Zr5Te4 (space group I4/m, #87), substitutional vanadium on the Zr site (12-fold site), sublattice concentration 1/15 by MS1 => N(E) within ~0.4 eV of EF 0.591 states/eV per atom